Calculations on Ca2GeS4 (space group Fddd) with r2SCAN yield a formation energy from the elements of -1.6 eV atom⁻¹.

Calculations on the (11-20) face of ordered Hg0.25Zn0.75S0.75Te0.25 (space group P3m1) (10.0 Å thin film) with PET-OMat-S (machine-learned potential) yield a specific surface energy of 0.1 J/m^2.